Simulation summary

bare Mo(110), reaction Si(OH)(OtBu)3 → Si(OtBu)3* + OH* (Si(OH)(OtBu)3 = tris(tert-butoxy)(hydroxy)silane) at a full inhibitor layer of aniline (bound by aniline → C6H6N* + ½ H2; 2.6 per nm²), 1.54 nm² cell; r2SCAN+rVV10 (remark: not checked against measurements; a product has no bond to the surface, and might desorb; other bonds change too; the inhibitors move aside, over an unknown barrier); reaction energy before product desorption, relative to the separated reactants: 0.51 eV
bare TiN(100) slab, inhibitor layer of octylphosphonic acid (bound by OctPO3H2 → PC8H18O3* + ½ H2), 0.6 molecules per nm² in a 1.78 nm² surface cell; r2SCAN+rVV10 (remark: its electronic state is in doubt); work function: 2.78 eV
W (110), bare, reaction HfCp(NMe2)3 → C11H22HfN3* + H* (by C-H scission; HfCp(NMe2)3 = (cyclopentadienyl)tris(dimethylamido)hafnium) at a full inhibitor layer of butanethiol (bound by BuSH → C4H9S* + ½ H2; 6.1 per nm²), simulation cell cross-section 1.48 nm²; r2SCAN+rVV10 (remark: not checked against measurements; from a constrained structure, not a true saddle); E_TS relative to the separated reactants: 8.25 eV; energy barrier with respect to the adsorbed state: 8.78 eV; shift of the transition-state energy by the inhibitor, inhibited less uninhibited surface, each at its best site: 11.46 eV
amorphous WO3 with 4.1 OH per nm² (a model of tungsten's native oxide), carrying the product of Mo(C6H6)2 → Mo(C6H6)* + C6H6, H2 adsorbed, simulation cell cross-section 1.46 nm²; transition-state theory on rev-vdW-DF2//r2SCAN+rVV10 (remark: not checked against measurements; one patch of a glass that a learned potential made; the precursor's own reaction is doubtful); lg(k_des/s⁻¹), molecular desorption, T = 450 °C: 13.1